crystal & space group & method & electron DOS mass m$_{de}$ [m0] & effective density of states in the conduction band at room temperature [cm^-3] & spacing of the two lowest CBs [eV] & hole effective mass [m0] & DOS effective mass m*$_{DOS}$ (holes) [m0] & VB effective density of states at room temperature [cm^-3] \\
\hline
francium silver sulfide (FrAgS) & Cmcm, orthorhombic & r²SCAN+rVV10 & 0.66 & 1.3e+19 & 0.14 & 1.2 & 1.5 & 4.8e+19 \\
cubic double perovskite barium holmium tantalate & - & r2SCAN meta-GGA & 2.4 & 9.3e+19 & 0.00 & 2.2 & 7.3 & 4.9e+20 \\